DFT results

Within GGA-PBE, the (100) FeB-type TiSi surface (Pnma) (thickness t = 9.8 Å) is found to have a mean distance to the nearest neighbour of 2.462 Å, a distance between the film's outermost nuclei of 8.153 Å and a shortest distance between two atoms of 2.384 Å.